Simulation summary

Nb<sub>2</sub>W<sub>2</sub>C<sub>3</sub> (No. 44) | hybrid DFT (HSE06) | calculated band gap 0.0 eV